| Formula | Case | Method | Remark | min E_seg vs. substitutional solute in bulk Cu (E_seg < 0: segregation favored) [eV] |
|---|---|---|---|---|
| Cr segregated at the Σ3 (112)[11̄0] symmetric tilt grain boundary in fcc Cu | solute coverage of one atom per 0.63 nm² | RPBE | the same calculation in r2SCAN missed its lab check | -0.11 |